Simulation summary

Within rev-vdW-DF2, the bond-breaking step HCOOH* → COOH* + H* on chlorine-precovered iridium (111), 7.8 Cl nm⁻² (1.03 nm² of surface per periodic cell) (remark: this method missed its lab check on clean surfaces' barriers; the layer rearranges into a higher form than its reference, and a lower one may exist; the search may have missed a lower arrangement of the layer) is found to have an activation barrier from the adsorbed reactant of 0.62 eV, a reverse activation barrier from the separately adsorbed products of 0.89 eV and an energy of the transition state relative to the gas-phase reactant of 0.33 eV.

Within r2SCAN meta-GGA, Ag diffusing interstitially in hafnium carbide HfC (#225) is found to have a Bader charge of Ag (in the lowest state) of -0.77 e, a magnetic moment of Ag (in the lowest state) of 0 μB, a relaxation volume (in the lowest state) of 26.8 Å³, a shortest Ag-C distance (in the lowest state) of 2.50 Å and a shortest Ag-Hf distance (in the lowest state) of 2.55 Å.

An In atom (bonded to 5 O; 2.81 Å from the defect) at interstitial H (charge -1; as H on metal; nearest metals In at 1.8 Å, Zn at 1.9 Å, In at 2.8 Å, Zn at 2.9 Å and In at 2.9 Å) in non-crystalline In-Zn oxide of metal composition In:Zn = 5:1 was studied in HSE06 on r²SCAN geometries (remark: such values missed their lab check, which had only other elements; a learned potential made the glass; usually not the lowest form at this charge), where its quadrupole coupling C_Q of ¹¹⁵In equals 110 MHz.

Within ωB97M-V/SMD//B3LYP-D4, the reaction in which OH⁻, accompanied by N(CH3)4⁺, splits the Si–N bond of the silicon nitride model fragment Si(NHSiH3)(NH2)2-NHSiH3 in an aqueous medium (reactants plus 3 explicit H2O, preformed etchant complex conc. 1 M, associative mechanism) (remark: this method missed its lab check; in ωB97M-V/SMD it lies below a neighboring minimum, so is no barrier from that side) is found to have a Gibbs energy of the third transition state relative to the separated reactants (Si-N breaks, 25 °C) of 39.5 kJ/mol.

Within RPBE, Ti substituting for Cu at the coincidence interface of Al-terminated θ-CuAl2(001) with Ti(0001) (one impurity atom per 1.08 nm², near-coincidence match of 3:15 surface cells, in-plane rotation 15°, misfit accommodated by straining the titanium 0.1% and -3.6%) (remark: the same calculation in r2SCAN missed its lab check; an idealized interface, with no sites tried inside the Ti; the partner has distorted; the interface was relaxed in a higher electronic state; may depend strongly on the coverage; the conductor would break within itself first; the fracture surfaces are metastable) is found to have a Rice-Wang change in the work of separation per solute atom (negative if embrittling) (solute on the Ti fracture surface) of 1.44 eV.

The reaction N-SiI3* + NH3 → N-SiI2(NH2)* + HI (co-reactant's ligand exchange; following N-H* + SiI4 → N-SiI3* + HI; the grafted Si is bonded to one NH of the surface) on NH2/NH-terminated β-Si3N4(0001) (6.0 and 6.0 nm⁻², respectively) (calculated in a cell of 1.50 square nanometers) was studied in transition-state theory on HSE06-D3(BJ)//r²SCAN+rVV10 with a ωB97M-V cluster correction (remark: r2SCAN+rVV10 missed its lab check on barriers), where its log10 of the rate constant of crossing the barrier in s⁻¹ (from the adsorbed state, 300 °C) equals 8.4 and its log10 of the rate constant of crossing the barrier in s⁻¹ (from the adsorbed state, 400 °C) equals 9.1.

Within r2SCAN meta-GGA, Cl at the coincidence-lattice interface of Ru(0001) on Ti(0001) (substitution at the most open Ru site, coverage one solute per 1.01 nm², 16:13 surface-cell coincidence, twist 13.9°, Ti strained 2.2%/2.2%) (remark: not checked against measurements; an idealized interface, with no sites tried inside the Ti; a lower structure may exist; a lower, rearranged form isn't counted) is found to have a segregation energy from a substitutional site in bulk Ru (negative if bound) of -1.82 eV.

An F atom (in F5W; bonded to W; F-W 1.85 Å; one of 3 alike) of reacted WF6 (split into F5W (on Ge and Si) and F (on Si)) on bare Si0.5Ge0.5(100), with buckled dimers (p(2×2)) (coverage 0.82 per nm²) was studied in PBEsol ΔSCF on r²SCAN+rVV10 geometries (remark: its lab check passed, but had no case like this; one random arrangement of the alloy; other products may be lower; less sure, as electrons probably drifted into a level that the hole pulls down), where its core-level F 1s binding energy (from the vacuum level of the adsorbate-free surface, calibrated to one measured line) equals 689.96 eV.

Within binary-encounter-Bethe (BEB) theory on G0W0 levels//ωB97X-D3(BJ), gaseous SOF (name: fluorooxosulfur) (remark: not checked against measurements) is found to have a total electron-impact ionization cross section at 12 eV of 0.0972 Å², a total electron-impact ionization cross section at 15 eV of 0.344 Å², a total electron-impact ionization cross section at 20 eV of 1.24 Å², a total electron-impact ionization cross section at 30 eV of 2.96 Å², a total electron-impact ionization cross section at 50 eV of 4.72 Å² and a total electron-impact ionization cross section at 70 eV of 5.35 Å².

The reaction H2O(g) + Cl* → OH* + HCl(g) (exchange with a surface group; the molecule's H atom bonds to the surface group's Cl atom, and the rest of the molecule stays on the surface) at a surface Ga atom on GaN(11-20), otherwise clean (H on an adjacent N atom, 1.14 nm² surface cell) was studied in HSE06-D3(BJ)//r²SCAN+rVV10 (remark: its k-points omit Γ, so the gap may be too wide), where its calculated gap of the thin slab with its surface states (before the step) equals 3.69 eV, its highest occupied level of the slab (before the step, relative to vacuum) equals -6.79 eV, its lowest unoccupied level of the slab (before the step, relative to vacuum) equals -3.11 eV, its calculated gap of the thin slab with its surface states (after the step, with any gaseous product gone) equals 3.59 eV, its highest occupied level of the slab (after the step, with any gaseous product gone, relative to vacuum) equals -6.54 eV and its lowest unoccupied level of the slab (after the step, with any gaseous product gone, relative to vacuum) equals -2.95 eV.

Within RPBE, a Σ9 (221)[1-10] symmetric tilt grain boundary in face-centred cubic Au with Sn replacing Au at the boundary (one Sn per 0.51 nm² of grain boundary, 0 K tensile test along the boundary normal without Poisson contraction, 76-site bicrystal, smallest width 5.8 Å, boundary separation 13 Å, strain referenced to the pristine bicrystal length, tensile positive) is found to have a normal stress (at 0% strain) of -1.0 GPa, a normal stress (at 3% strain) of 2.3 GPa, a normal stress (at 6% strain) of 4.6 GPa, a normal stress (at 9% strain) of 5.7 GPa, a normal stress (at 10.5% strain) of 5.7 GPa and a normal stress (at 12% strain) of 4.6 GPa.

An O atom (bonded to 2 Si at 1.63 to 1.66 Å with an angle of 131°; 1.5 Å from the defect's centre; 5.4 Å into the amorphous SiO2 from the interface) at interstitial H (charge +1; 4.1 Å into the amorphous SiO2 from the interface) in a stack of amorphous SiO2 on an amorphous InGaZnO4 substrate was studied in PBEsol ΔSCF on HSE06 geometries (remark: atoms' shifts narrowly missed their lab check; one small model of the interface; includes this model's interface dipole), where its core-level O 1s binding-energy shift (relative to the mean line inside the amorphous InGaZnO4 without the defect) equals 2.96 eV, its initial-state part of the O 1s shift (relative to the mean line inside the amorphous InGaZnO4 without the defect) equals 1.16 eV and its final-state (screening) part of the O 1s shift (relative to the mean line inside the amorphous InGaZnO4 without the defect) equals 1.80 eV.

A surface Co atom (bonded to 9 Co, and to O of the adsorbate; 0.1 Å below the adsorbate-free surface's top heavy atom; one of 2 alike) beside intact adsorbed MoOCl4 on bare (0001)-oriented cobalt surface (at a coverage of 1.19/nm²) was studied in r²SCAN+rVV10 (remark: at best metastable, as a reacted form is lower), where its shortest bond length Co-Co equals 2.35 Å, its longest bond length Co-Co equals 2.56 Å and its bond length Co-O (to the adsorbate) equals 1.97 Å.

a single Pt adatom on Pt(111) under 3% of biaxial tension was studied in transition-state theory on PBEsol (remark: not checked against measurements), where its rate per path of hopping in the easiest direction (25 °C) equals 150000 s⁻¹, its rate per path of hopping in the easiest direction (100 °C) equals 4.3e+06 s⁻¹, its rate per path of hopping in the easiest direction (250 °C) equals 1.9e+08 s⁻¹ and its rate per path of hopping in the easiest direction (400 °C) equals 1.6e+09 s⁻¹.

A Zn atom (neighbours O at 1.96, 2.00 and 2.04 Å; H at 1.59 Å; nearest metal Zn at 2.72 Å; 1.59 Å from the defect) at an O vacancy with one H 3.5 Å away (charge -1; as H on metal; the missing O was bonded to 1 In and 3 Zn; the metals nearest to the vacant site are In at 1.6 Å, Zn at 1.9 Å, Zn at 2.6 Å, Zn at 2.6 Å and Zn at 3.0 Å) in amorphous In-Zn oxide (In:Zn = 1:5) was studied in r2SCAN meta-GGA (remark: such values missed their lab check; a learned potential made the glass; metals trap two of the electrons, and in HSE06 such forms are almost never as stable as charge +1; includes a lasting rearrangement of the glass), where its quadrupole coupling C_Q of ⁶⁷Zn equals 23.9 MHz and its field-gradient asymmetry η equals 0.75.

Within HSE06 hybrid DFT, a C-on-O substitution next to Na in an interstitial position in alpha-quartz SiO2 (most favourable atomic arrangement for each defect charge) (remark: not checked against measurements) is found to have a relaxation volume (charge 0) of 23.6 Å³.

Within DD-r²SCAN, a Fe-on-Hf substitution in HfSiO4 (#141) (total magnetization (μB): 7 for q = +1, 6 for q = 0, metastable minimum for q = +1) (remark: the spin is unsure) is found to have a mass-weighted displacement ΔQ between the charge states (+1/0) of 3.12 amu^½ Å and a largest displacement of an atom between the charge states (+1/0) of 0.20 Å.

Within optB86b-vdW on r²SCAN geometries, Zn migration by the vacancy mechanism in MoC (P-6m2) (on C's site, paired with a vacancy of C, rich limits set by the pure elements or spontaneous vacancies, ignoring other compounds) (remark: the same calculation in r2SCAN missed its lab check; diffusion in real samples may be far faster) is found to have an activation energy of diffusion with equilibrium vacancies (Mo-rich) of 3.35 eV and an activation energy of diffusion with equilibrium vacancies (C-rich) of 3.80 eV.

An O atom (bonded to 2 In and 2 Ga; 4.00 Å from the defect) at interstitial H (charge -1; as H on metal; nearest metals Ga at 1.5 Å, In at 2.5 Å, Ga at 2.6 Å, Ga at 3.1 Å and In at 3.4 Å) in non-crystalline In-Ga oxide of metal composition In:Ga = 2:1 was studied in HSE06 on r²SCAN geometries (remark: such values missed their lab check; a learned potential made the glass; usually not the lowest form at this charge; includes a lasting rearrangement of the glass), where its quadrupole coupling C_Q of ¹⁷O equals 3.56 MHz.

The band of the Ti-Cl stretch of Cl bonded to Mo and Ti (one mode per cell) at the reacting site before the step TiCl3* → TiCl2* + Cl* (earlier: TiCl4 dissociates at its bond to Cl) on bare Mo(110) (1.1 nm² cell) was studied in rev-vdW-DF2 (remark: such values missed their lab check in r2SCAN+rVV10), where its harmonic wavenumber equals 350 cm-1.

S diffusing interstitially in Ru (#194) (highest-energy transition state of (001) in-plane migration, S neighboring 7 Ru) was studied in r2SCAN meta-GGA, where its vibrational energy ħω of S in the fixed host (lower of two modes across the path) equals 71 meV and its vibrational energy ħω of S in the fixed host (higher of two modes across the path) equals 75 meV.

Within rev-vdW-DF2 on r²SCAN+rVV10 geometries, the reaction Si-CH3 + CH3OH → Si-OCH3 + CH4 of one molecule with one Si-CH3 bond in organosilicate glass (SiCOH) with CH3/Si = 1/3 (Si30C10O55H30 model) (representative 1.83 Å Si–C bond, attacked Si with O at 1.61, 1.62, 1.64 Å and C at 1.83 Å, leaving C bonded to 3 H and 1 Si, angles to the bond 110°, 111°, 112°) (remark: not checked against measurements; the glass is a bond-switching model) is found to have an energy of the molecule beside the bond before it reacts (relative to the free gas and the empty glass) of -0.09 eV.

the Si(CH3)3 + CH3Cl abstraction channel of the gas-phase SiCl(CH3)3 + CH3 reaction was studied in transition-state theory with Eckart tunneling on CCSD(T)//ωB97X-D3(BJ) (remark: this method's rates of abstraction were about tenfold off measurements), where its log10 of the rate constant in cm³ molecule⁻¹ s⁻¹ (100 °C, high-pressure limit) equals -36.2, its log10 of the rate constant in cm³ molecule⁻¹ s⁻¹ (200 °C, high-pressure limit) equals -31.2, its log10 of the rate constant in cm³ molecule⁻¹ s⁻¹ (300 °C, high-pressure limit) equals -27.9 and its log10 of the rate constant in cm³ molecule⁻¹ s⁻¹ (400 °C, high-pressure limit) equals -25.7.

interstitial H near the interface of SiO2 on relaxed Si0.75Ge0.25(001) (8.6 Å into the Si0.75Ge0.25 from interface 1, bonded to 2 Si at charge +1, bonded to 1 Si at charge -1) was studied in HSE06 hybrid DFT (remark: one site in one model; its depth differs with its charge; this method missed its lab check), where its transition level above valence band of Si0.75Ge0.25 (+1/-1) equals 0.52 eV, its transition level below conduction band of Si0.75Ge0.25 (+1/-1) equals 0.49 eV, its transition level above valence band of amorphous SiO2 (+1/-1) equals 4.68 eV and its transition level below conduction band of amorphous SiO2 (+1/-1) equals 2.79 eV.